Calculated properties

Calculations on interstitial H near the monoclinic HfO₂(001)/amorphous SiO₂ interface (in monoclinic HfO₂, 5.6 Å from interface 2, bonded to 1 O in the +1 charge state and to 3 Hf in the -1 charge state) with DFT-r2SCAN (remark: one site in one model; a metastable level in HSE06; the H stays a proton, with its electrons on the stack's own atoms; its depth differs with its charge; the same calculation in HSE06 missed its lab check) yield an E_t − E_V (0/-1, m-HfO₂) of 1.78 eV.